{"compound": "non-crystalline La2Si2O7", "system": "reaction La-O + CH3OH → La-OCH3 + H-O of one molecule with one La-O bond, at a typical 2.51 Å La–O bond (attacked La with CN = 7 to O, leaving O bound to 1 Si + 2 La, angles 97° and 136° to the bond), final state", "method": "r2SCAN+rVV10", "remark": "a learned potential made the glass; other bonds change too; the molecule falls apart with no barrier", "partial charge of the attacked lanthanum from Bader analysis [e]": 2.18, "leaving O Bader charge [e]": -1.51, "Bader charge q of the O from the incoming molecule [e]": -1.24, "atoms-in-molecules (AIM) net charge of the transferred hydrogen [e]": 0.65}